Simulation summary

When Cu on Zn's site in ZnAlPSe (Pmn21) is calculated with r2SCAN, against HSE06's band edges, the height of Cu's acceptor level above the valence-band top is 0.90 eV and the defect's deepest level, from the nearer band edge is 0.90 eV. We ran r2SCAN, against HSE06's band edges on a Cu dopant on a Zn site in ZnGaPS (No. 31) and found that its height of Cu's acceptor level above the valence-band top is 0.73 eV and its defect's deepest level, from the nearer band edge is 0.73 eV.